Simulation summary

diamond cubic Si (space group Fd-3m), Se on Si's site next to Se on Si's site, charge +1, spin 1/2, about D3d symmetry, nucleus: Si with 4 Si at 2.35 to 2.36 Å, 4.41 Å from the atom with the most spin, mean of 6 alike
functional: r²SCAN on HSE06 geometries
remark: probably depends on the cell's size; sensitive to the k-mesh; the isotropic part lacks core polarization
isotropic hyperfine interaction with the ²⁹Si nucleus: -8.23 MHz
anisotropic HF interaction constant b for ²⁹Si (defined by A∥ = a + 2b): 0.06 MHz

3C-SiC (space group F-43m), Mn on Si's site, 3C polytype, charge 0, spin 3/2, about Cs symmetry, nucleus: Si with 4 C at 1.88 to 1.89 Å, 3.08 Å from the atom with the most spin, mean of 2 alike
functional: PBEsol on HSE06 geometries
remark: the isotropic part lacks core polarization
isotropic hyperfine interaction with the ²⁹Si nucleus: -9.12 MHz
anisotropic HF interaction constant b for ²⁹Si (defined by A∥ = a + 2b): -0.79 MHz